r²SCAN+rVV10 predicts that monoclinic (P21/c) ZrO2 with Al on 12.5% of the cation sites and F on 6.25% of the anion sites (stress-free, one quasi-random Zr28Al4O60F4 cell) has an effective CN of F of 1.9 and a mean F bond length of 2.069 Å. r²SCAN+rVV10 gives tetragonal P42/nmc HfO2 with Y substituting 12.5% of the cation sites and F substituting 6.25% of the anion sites (cell and ions relaxed to zero stress, single Hf28Y4O60F4 SQS cell) (remark: the tetragonal cell is distorted, and is tetragonal only on average) an effective CN of F of 2.3 and a mean F bond length of 2.152 Å. r²SCAN+rVV10 gives tetragonal P42/nmc HfO2 with Gd substituting 3.12% of the cation sites and F substituting 1.56% of the anion sites (cell and ions relaxed to zero stress, single Hf31GdO63F SQS cell) an effective CN of F of 3.2 and a mean F bond length of 2.254 Å. r²SCAN+rVV10 predicts that tetragonal (P42/nmc) ZrO2 with N on 1.56% of the anion sites and F on 1.56% of the anion sites (stress-free, Zr32O62NF cell) has an effective CN of F of 3.2 and a mean F bond length of 2.286 Å.